{"formula": "FePdCo2", "sg": "I4/mmm", "case": "-1.2% biaxial strain in the (001) plane", "xc": "r2SCAN", "volume [Å³ per atom]": 12}
{"formula": "TaNbO5", "sg": "P2/m", "case": "-1.5% biaxial strain in the (100) plane", "xc": "PBE0@PBE", "theoretical smallest direct gap [eV]": 5.328}
{"formula": "CrTaO4", "sg": "Cmmm", "xc": "PET-OMat-S (machine-learned potential)", "remark": "without LO-TO splitting", "highest zone-center phonon frequency [cm⁻¹]": 791}
{"formula": "NbWSi4", "sg": "F222", "xc": "PBEsol", "density of states within about 0.2 eV of the Fermi level [states/eV per atom]": 0.442}
{"formula": "PbBr2", "sg": "Pnma", "xc": "rev-vdW-DF2", "lattice constant a [Å]": 7.541, "lattice constant b [Å]": 4.464, "lattice constant c [Å]": 12.97, "density [g/cm³]": 5.583, "mean distance to the nearest neighbour [Å]": 3.050, "shortest distance from Pb to its first shell of neighbours [Å]": 3.050, "expt.": "PbBr2 (lead chloride type, Pnma): density = 6.6 g/cm³"}
{"formula": "CO2", "sg": "P6422", "xc": "PBEsol", "formation energy [eV per atom]": -0.7}
{"formula": "Fe3CoPdNi", "sg": "Amm2", "case": "-0.75% uniaxial strain along [001]", "xc": "PBEsol", "lattice constant a [Å]": 3.575, "lattice constant b [Å]": 3.651, "lattice constant c [Å]": 10.67, "density [g/cm³]": 9.339, "mean distance to the nearest neighbour [Å]": 2.480, "shortest distance from Pd to its first shell of neighbours [Å]": 2.555}
{"formula": "AlBN2", "sg": "R3m", "xc": "PBEsol", "mean electron effective mass [electron masses]": 0.42}
{"formula": "hexagonal K2MnF6", "xc": "PBE+U", "largest spin moment on one atom [μB]": 2.970}
{"formula": "CuAu-ordered Ga2AsP", "case": "under biaxial strain of +1% in the (001) plane", "xc": "SevenNet-l3i5 (machine-learned potential)", "energy relative to the unstrained cell [meV/atom]": 1.399, "mean in-plane stress, positive in tension [GPa]": 0.992}
{"formula": "WMoGeSi3", "sg": "Cm", "case": "under biaxial strain of +1% in the (001) plane", "xc": "LDA", "density of states within about 0.2 eV of the Fermi level [states/eV per atom]": 0.122}
{"formula": "ScPb2NbO6", "sg": "Pmm2", "case": "[010] axis strained uniaxially by -0.8%", "xc": "PBEsol", "energy relative to the unstrained cell [meV/atom]": 0.519, "uniaxial stress, positive in tension [GPa]": -1.388}
{"formula": "CuGe2SnO5", "sg": "P3m1", "case": "under biaxial strain of +1% in the (0001) plane", "xc": "LDA", "net magnetic moment [μB per atom]": 0.0}
{"formula": "B2NP", "sg": "P-4m2", "xc": "PBE", "hole mass (harmonic mean over directions) [m_e]": 0.276, "shear modulus (Hill average) [GPa]": 210.6, "Young's modulus (Hill average) [GPa]": 479.4, "elastic constant C11 [GPa]": 497.3, "elastic constant C12 [GPa]": 36.19}
{"formula": "NiBrI", "sg": "R3m", "xc": "vdW-DF-C09", "remark": "doubtful: it includes the strain energy of another functional's geometry", "formation energy [eV per atom]": -0.7}
{"formula": "M-type LuTaO4", "sg": "C2/c", "xc": "MACE-MPA-0 (machine-learned potential)", "energy relative to the P2/c structure [meV/atom]": 12.00}